Ba$_{4}$O$_{7}$ (space group P4mm), element: Cu
functional: DFT-HSE06
average binding energy per Cu atom in the voids: 0.40 eV
relative volume change on filling with copper: 20.1 %
calculated E$_{g}$ after Cu filling: 2.30 eV